At the DFT (r2SCAN) level, Cu2InBTe4 in #82 shows a density of 6.120 g cm⁻³, an average nearest-neighbour interatomic distance of 2.445 Å, a lattice constant a of 5.936 Å, a c of 11.75 Å and an average first-shell bond length around the Te site of 2.317 Å.
According to optB88-vdW, Au2CoSn in #225 (remark: not the ground state) has a near-Fermi-level density of states (DOS, window half-width ≈ 0.2 eV) of 1.187 states/eV per atom, a Fermi-surface average of v_F of 2.558 10⁵ m/s, a DOS spin polarization near E_F of -64.68 % and a maximum site-projected spin moment of 1.400 μB.